Q: What does PET-OMat-S (machine-learned potential) give for InAlB6N8 [Cm]?
A: The K0 is 196 GPa.